Hf3Ni4Sb4 (I-42m) was studied in DFT (r2SCAN), where its position of the strongest infrared absorption band equals 224 1/cm, its infrared intensity I_IR of the strongest IR-active phonon equals 976 km/mol, its total integrated IR intensity equals 2286 km/mol and its ω_LO,max equals 250 1/cm.

Within DFT (r2SCAN), K2HAsO4·6H2O (Cc) is found to have a position of the strongest infrared absorption band of 3224 1/cm, an infrared intensity I_IR of the strongest IR-active phonon of 3491 km/mol, a total integrated IR intensity of 24424 km/mol and an ω_LO,max of 3579 1/cm.